DFT results

Crystal	Space group	Case	Theory	Remark	Theoretical direct gap Eg,dir [eV]
MgCdZn₂S₄	No. 8	(001)-plane biaxial strain: +2.4%, cell clamped out of plane	r²SCAN+SOC	-	2.308
ScAlN2	P4/mmm	-	LMBJ	-	1.711
Al2B3As3Sb2	Imm2	-	HISS	doubtful	0.406
KMg4P3	P4/mmm	-	AM05	-	1.530